DFT results

Within r²SCAN (VASP, relaxed), C for Si in the film (site 6, with 4 Ti, 1 Ge and 1 Si as neighbours) at a contact of amorphous Ti0.50(Si,Ge)0.50 on Si0.5Ge0.5, sample 12 is found to have a segregation energy relative to the bulk of -0.725 eV, a shift in the Schottky barrier for electrons of -0.0461 eV and a dopant-induced volume change ΔV of -11.6 Å³. Within PET-MAD (a learned potential, grain ang: 16, relaxed ang: 12), the second variant of the Σ13(510) iridium grain boundary with one chlorine atom occupying interstitial position 1 and another replacing the host atom at the roomy site is found to have a ΔE_seg per defect of -3.37 eV and a GB expansion eGB of 1.32 angstrom. Within PET-MAD (a learned potential), the S-doped Cu Σ5(100) twist boundary (tight substitutional site) is found to have a ΔE_seg per defect of 0.0563 eV, an EGB of 0.849 J/m^2 and a GB expansion eGB of 0.724 angstrom. the Ru (10-13) grain boundary with substitutional S at the loose site was studied in r²SCAN (our DFT code, on a learned potential's structure), where its grain boundary specific resistivity equals 0.5989 fΩ m². Within PET-MAD (a learned potential, unrelaxed), P_Si at the a-Ti0.50Si0.50/Si contact (plane 5, site 8, 4 Si neighbours, wide sample 1) is found to have a segregation energy relative to the bulk of 0.0645 eV. Within the mean of r²SCAN and BEEF-vdW, O2 on a one-atom-thick Re overlayer on Ir(111) (strained by -3.6%, O adatoms at 3/4 ML) is found to have a ΔE‡(O2 dissociation) of 0.41 eV and an energy change on dissociative chemisorption of O2 of -5.02 eV. O2 on 1 ML Zn/Ir(111) at an oxygen coverage of 1/4 ML was studied in PET-MAD (a learned potential), where its ΔE‡(O2 dissociation) equals 0.00 eV and its energy change on dissociative chemisorption of O2 equals -6.49 eV. a single Pb migration step along the Si⁰–Sn–O linkage (substitutional Sn at the Si³⁺ position) at the interface of SiO2 with (001) silicon, under an applied strain of +4.2% (structural model A, entry 5, 2.33 Å Si–Si bond, 131° Si–O–Si angle) was studied in PET-MAD (a learned potential), where its formation energy (reference: atom in c-Si) equals 2.72 eV and its E_final − E_initial for the jump equals -1.74 eV. Within a tunnelling model on r²SCAN (VASP, relaxed), an amorphous Ti0.50Ge0.50 contact on Ge (sample 2) with B at void site 1 of the film, next to 3 Ti and 5 Ge atoms is found to have a log10(contact resistivity in ohm-cm²) of -9.15. C migration along O–Si⁴⁺–O at the Si(001)/SiO2 interface (model A, site 30, Si–O–Si angles 161° and 154°) was studied in PET-MAD (a learned potential), where its E_final − E_initial for the jump equals -0.367 eV and its activation barrier Ea for the diffusion jump equals 1.57 eV. the pathway for N(NH2) insertion into the ClH2Si-AsH2 bond was studied in MP2 (PySCF), where its complex binding energy equals 27.81 kJ/mol, its insertion barrier height equals -38.54 kJ/mol and its reaction energy ΔE equals -235.91 kJ/mol. Within HSE06 (our DFT code, free layers: 2, k points: 12, layers: 4), oxygen adsorbed on Re(0001) strained by -1% is found to have an O adsorption energy at 1/4 ML coverage of -3.66 eV, an adsorption energy E_ads of the O added between 1/4 and 1/2 ML of -3.48 eV and a work-function change Δφ at 1/4 monolayer of 0.08 eV. Within r²SCAN (VASP, on a learned potential's structure, coarse mesh), the Ru (20-23) GB + C interstitial (site #3) is found to have a ΔE_seg per defect of -0.686 eV. Within PET-MAD (a learned potential), oxygen on Ni(111) at -3% strain is found to have an O adsorption energy at 1/4 ML coverage of -3.42 eV, an adsorption energy E_ads of the O added between 1/4 and 1/2 ML of -2.25 eV, a differential Ead of O (θ from 1/2 to 1 ML) of -0.285 eV and a perpendicular O vibrational frequency at 1/4 ML of 571 cm⁻¹. Sb_Si at the a-Co0.50Si0.50/Si contact (sample 4, plane 1, site 3, neighbours: 3 Co, 2 Si) was studied in a tunnelling model on r²SCAN (VASP, relaxed), where its log10(contact resistivity in ohm-cm²) equals -9.18. Within r²SCAN (VASP, relaxed), B substituting for Si in plane 3 (site 2, 4 Si neighbors) at the a-Ti0.33Si0.67/Si interface, sample 3 is found to have a segregation energy relative to the bulk of -0.274 eV, a shift in the Schottky barrier for electrons of 0.701 eV and a dopant-induced volume change ΔV of -10.1 Å³.